r2SCAN with the gap of HSE06, with independent particles gives Ba$_2$LuBiO$_6$ in R$\bar{3}$ (gap: HSE06, wavelength: 260, period: 100, width: 30, height: 150) a refractive index n of the film at 260 nm of 2.02 and a film k at 260 nm of 0.77.